PtP (R-3m) by RPA@r2SCAN → heat of formation -0.2 eV/atom
TiVMo2O6 (R3), +1% uniaxial strain along [0001] by r2SCAN → mean strain normal to the load axis -0.492 %
Ta<sub>2</sub>W<sub>2</sub>S<sub>7</sub>Te (P3m1) by r2SCAN+D3(BJ) → density 7.737 g/cm3, average nearest-neighbour interatomic distance 2.465 Å, unit-cell parameter a 3.258 Å, Ta-site bond distance averaged over the first neighbor shell 2.438 Å
Li<sub>2</sub>Lu<sub>2</sub>Pd<sub>2</sub>SiGe (R3m) by r2SCAN → orientationally averaged effective hole mass (harmonic average) 0.210 mₑ, shear modulus (VRH average) 46.53 GPa, Young's modulus E in the Hill approximation 121.6 GPa, C11 180.1 GPa, C12 73.33 GPa
iron digermanide (FeGe<sub>2</sub>) (C2/m) by HSE06 (remark: doubtful: it includes the strain energy of another functional's geometry) → heat of formation 0.3 eV/atom
RbMnGeO<sub>4</sub> (Pna2<sub>1</sub>) by PBE+U → calculated band gap on the k-point mesh, which may exceed the true gap (0 if below 0.1 eV) 1.39 eV
Na<sub>2</sub>InBO<sub>4</sub> (I-4) by SevenNet-l3i5 (machine-learned potential) → C44 56.39 GPa, Poisson's ratio from the Hill-averaged bulk and shear moduli 0.332, longitudinal sound velocity v<sub>l</sub> (polycrystalline) 5.569 km s⁻¹, polycrystalline shear wave velocity 2.796 km s⁻¹, Debye temperature from elastic constants 404.2 K
HfVW<sub>2</sub>N<sub>2</sub> (Amm2) by PBEsol → V/N 12 A^3/atom
SrCu2GeS4 (P3221), +3% uniaxial strain along [11-20] by SevenNet-l3i5 (machine-learned potential) → E<sub>strained</sub> − E<sub>unstrained</sub> 3.525 meV atom⁻¹, axial stress under uniaxial loading (tensile positive) 1.784 GPa
K2Ru4As3P (Amm2) by N12 → heat of formation -0.4 eV/atom
PdSn3Bi3 (I4mm) by r2SCAN → calculated bandgap 0.0 eV
Sr<sub>5</sub>PbS<sub>6</sub> (P-31m) by PBEsol → B<sub>0</sub> 53 GPa